| crystal | symmetry | case | theory | result |
|---|---|---|---|---|
| Be2Sn2AsP3 | C2 | - | r2SCAN | cell volume per atom 20.4 Å³/atom |
| Bi2FeO6 | P321, no. 150 | - | r2SCAN+U+rVV10 | E_form -1.24 eV atom⁻¹ |
| La2ZrO5 | C2/c, no. 15 | spin-restricted | r2SCAN | crystallographic density D_x 6.08 g/cm³; atomisation energy per atom 7.18 eV atom⁻¹ |
| Ag2InGaSe4 | I-4 | - | r2SCAN | magnetic moment 0.00 μB/atom |